First-principles data

r2SCAN+rVV10 run on SnIF (P4/nmm, tetragonal) finished: theoretical density = 5.78 g cm⁻³, cohesive energy per atom = 3.37 eV atom⁻¹
r²SCAN run on K₂NaSbS₃ (Cmc2₁, orthorhombic) finished: calculated band gap = 2.93 eV